First-principles data

monoclinic PtNiSi [Pm, no. 6] | GGA-PBEsol | mean radius of the first coordination shell around the nickel site 2.507 angstrom
monoclinic Ni₃Al₄ [Cm, no. 8] | GGA-PBEsol | mean radius of the first coordination shell around the nickel site 2.597 angstrom